At the PET-MAD-S 1.6 (machine-learned potential) level, TaRh₂Zn in P4/mmm shows a formation energy per atom of -0.6 eV per atom. At the r²SCAN level, Mg₄Cu₃AgSb₄ in P4̄3m shows a density of 5.949 g/cc, a mean distance to the closest neighbouring atom of 2.699 Å, a lattice parameter a of 6.269 Å, an average distance between Ag and its 8 nearest neighbours of 2.774 Å and an average distance between Cu and its 8 nearest neighbours of 2.696 Å. According to GGA-PBEsol, KTlCu₄Nb₂S₈ in Pm (-2% biaxial strain in the (100) plane) has a relative permittivity εr (electronic contribution, averaged over directions) of 6.900 and a long-wavelength refractive index n∞ averaged over polarisation directions of 2.627. According to HSE, BePbZn₂S₄ in I4̄2m (remark: without LO-TO splitting) has a highest optical phonon frequency at Γ of 511 1/cm. According to SevenNet-0 (machine-learned potential), TlIrTe₂ in P3̄m1 has an elastic tensor component C44 of 7.41 GPa, a Hill-averaged Poisson ratio of 0.381, an aggregate compressional wave velocity VP of 2.250 km s⁻¹, a vt (polycrystal) of 0.988 km s⁻¹ and a θD^el of 108.8 K. At the r²SCAN level, Ni3Ga in Pm-3m shows a net magnetization of 0.2 μB per atom. In the lab, Ni3Ga (Pm-3m) shows a saturation moment per atom of 0.029 μB (doped with 0.1 at.% Fe; printed per Fe atom, magnetization). At the DD-PBE0 level, GaTeCl in P2₁/m shows a calculated direct gap Eg,dir of 2.492 eV. According to HSE, SrCa₂Te₃ in P3̄m1 has a calculated direct gap Eg,dir of 3.373 eV and a directionally averaged hole effective mass (harmonic mean) of 0.338 m_0. According to PBEsol+DMFT, Sr₂NiO₂F₂ in I4/mmm has a long-time d-shell moment in the paramagnet (maximum over sites) of 1.825 μB and a largest instantaneous d-shell magnetic moment of 1.873 μB. At the r²SCAN level, InGaAl₂P₄ in Amm2 shows an average volume per atom of 22 Å³/atom. According to GGA-PBEsol, RbCdAlBr₆ in P312 has a static dielectric constant of 7. According to HSE, Ti₃Li in P4/mmm has a formation energy per atom of 0.2 eV per atom. At the revTPSS level, Ba₃In₂O₅Se in P4/mmm shows a calculated energy gap of 0.5 eV. At the HSE level, TiWPtAl₃ in Amm2 (-3% uniaxial strain along [010], other dimensions held) shows a DOS near EF (about ±0.2 eV) of 0.187 states/eV per atom, an E(ε) − E(0) of 11.35 meV atom⁻¹ and a uniaxial stress (tension positive) of -8.473 GPa. At the PET-OMAD-S (machine-learned potential) level, MgCdTe₂ in R3m (-3% uniaxial strain along [0001]) shows an average volume per atom of 33 Å³/atom. At the HSE level, IrO₃ in R3̄c shows a calculated energy gap of 0.0 eV. At the PET-OMat-S (machine-learned potential) level, B₄P₃Sb in P3m1 (-0.5% uniaxial strain along [1-100]) shows an E(ε) − E(0) of 0.305 meV atom⁻¹ and a uniaxial stress (tension positive) of -1.423 GPa. At the rMS-RPBEl level, AlB₃P₂As₂ in P3m1 shows a DOS near EF (about ±0.2 eV) of 0.161 states/eV per atom. At the GGA-PBEsol level, Mg2BeCd3Te6 in P3m1 shows an elastic tensor component C13 of 28.95 GPa, an elastic tensor component C33 of 74.49 GPa, an elastic tensor component C44 of 12.02 GPa, a Hill-averaged Poisson ratio of 0.349, an aggregate compressional wave velocity VP of 3.439 km s⁻¹ and a vt (polycrystal) of 1.658 km s⁻¹. According to DD-PBE0, rhombohedral WS₂ (+1.5% shear strain between [1-100] and [11-20]) has a calculated direct gap Eg,dir of 2.281 eV. As measured, unstrained WS2 (3R, R3m) has a smallest direct gap of 2.06 eV (77 K, A exciton transition energy, exciton binding not added). At the r2SCAN+D3(BJ)-ATM level, K₅NaO₂Po in P4/mmm (remark: doubtful) shows a directionally averaged hole effective mass (harmonic mean) of 2.695 m_0. According to r²SCAN, Pt₂Al₃ in R3̄m (remark: without LO-TO splitting) has a highest optical phonon frequency at Γ of 372 1/cm. At the PET-MAD-S 1.6 (machine-learned potential) level, Ge₅Se₄Te in I4/mmm shows a lowest Γ-point phonon frequency excluding acoustic modes (imaginary reported as negative) of -113.4 1/cm. According to AM05, YWO₄ in Cmmm (-1% biaxial strain in the (001) plane) has a DOS near EF (about ±0.2 eV) of 0.404 states/eV per atom.